Computed values

We ran HSE06 on the (110) facet of Pb3SeTe2 [P4/nmm] (9.6 Å film) and found that its calculated band-gap energy is 1.14 eV.

When the (010) facet of Ba3NF3 [P21/m] (10.0 Å film) is calculated with LDA, the calculated band-gap energy is 1.11 eV.